First-principles data

| compound | space group | system | method | result |
|---|---|---|---|---|
| zinc-blende InP | F-43m | Si on In's site next to a vacancy of P, charge +1, spin 1/2, about Cs symmetry | HSE06 | summed spin population Σρ(In) 0.17 electrons; summed spin population Σρ(P) 0.30 electrons; summed spin population Σρ(Si) 0.52 electrons |
| bixbyite In2O3 | Ia-3 | Ru on In's site, charge +1, spin 1, on the In site with 6 O at a mean 2.18 Å, about Ci symmetry | PBEsol on HSE06 geometries | summed spin population Σρ(In) 0.06 electrons; summed spin population Σρ(O) 0.50 electrons; summed spin population Σρ(Ru) 1.44 electrons |
| rutile tin(IV) oxide | P42/mnm | In-In pair (InSn–InSn), -1 charge state, S = 1/2, symmetry close to Cs | DD-PBE0 on HSE06 geometries | summed spin population Σρ(In) -0.01 electrons; summed spin population Σρ(O) 1.02 electrons; summed spin population Σρ(Sn) -0.01 electrons |